DFT (r2SCAN) predicts that Au3Sn2 (Fdd2, #43) has a real part of the dielectric function at 633 nm of -22 and an imaginary dielectric function ε_2(633 nm) of 25.
DFT (r2SCAN) predicts that Fe4Rh5 (I4/mmm) has a spontaneous magnetization of 1.47 T and a spin polarization of the density of states at the Fermi level of 25 %.
DFT (r2SCAN) predicts that Cs2TaClF6 (C2/m, #12) has an effective electron mass in the b direction of 50 mₑ.
r²SCAN+rVV10 gives Rb3Ag2CaBr9 (P-3m1, #164) an intraband plasma frequency of 1.02 eV, an RMS Fermi velocity of 2.39 ×10⁵ m/s, a resistivity–mean free path product (ρλ) of 121 ×10⁻¹⁶ Ω m², a ħω_p,min of 0.66 eV, a maximum plasma frequency of 1.16 eV and a best-axis ρλ of 97.3 ×10⁻¹⁶ Ω m².
r²SCAN+rVV10 predicts that RbK2OI (P4/mmm, #123) has a m_e* in the ab plane of 0.39 mₑ and an electron effective mass along the c axis of 0.31 mₑ.
r²SCAN+rVV10 predicts that Rb3CeAc2Te6 (C2/m, #12) has a number of electrons in occupied 4p states per Rb atom of 6.0, a centroid of the occupied Rb 4p PDOS (E_VBM = 0) of -11.41 eV, a number of electrons in occupied 5d states per Ce atom of 1.7, a number of electrons in occupied 4f states per Ce atom of 1.2, a centroid of the occupied Ce 4f PDOS (E_VBM = 0) of -0.13 eV and a number of electrons in occupied 6d states per Ac atom of 1.8.
DFT (r2SCAN) gives B2 YbCd (remark: metallic, and in good metals electrons carry most of the heat) a bulk/shear modulus ratio of 1.85, a speed of sound (longitudinal) of 2.88 km/s, a transverse elastic wave velocity v_t of 1.61 km/s, an average sound velocity of 1.80 km/s, a Debye temperature of 180 K and a minimum lattice thermal conductivity κ_min of 0.39 W/m-K.
r²SCAN+rVV10 gives RbNaMgBr4 (P2_1/m, #11) a hole effective mass along the b axis of 0.56 mₑ and a hole effective mass along a* of 33 mₑ.